| Crystal | Space group | System | Functional | Calculated smallest direct gap [eV] | expt. |
|---|---|---|---|---|---|
| SC16 GaAs | Pa-3 | (110) surface, 12.2 Å film | LDA | 0.187 | bulk GaAs (F-43m): band gap = 1.43 eV (bulk) |